First-principles data

Calculations on monoclinic AlGaSb<sub>2</sub>O<sub>8</sub> (P2) with DFT (r2SCAN) yield an enthalpy of mixing ΔH<sub>mix</sub> from the Pnc2 end members GaSbO<sub>4</sub> and AlSbO<sub>4</sub> of 0.758 meV per atom.